Calculated properties

Calculations on the gas-phase ligand exchange MoH2Cp2 + AlCl3 → MoH2CpCl + AlCpCl2 with ωB97X-D3(BJ) yield a reaction entropy at 298 K and 1 bar of 48.2 J/(mol K) and a zero-point contribution to the reaction enthalpy of -4.2 kJ/mol. Calculations on the gas-phase reaction MoO2Br2 + Si(OH)(OSiH3)3 → MoO2(OH)Br + SiBr(OSiH3)3 (second reactant: a molecular model of a lone silanol; surface modeled: silica) with ωB97X-D3(BJ) yield a reaction entropy at 298 K and 1 bar of 4.2 J/(mol K) and a zero-point contribution to the reaction enthalpy of -1.8 kJ/mol.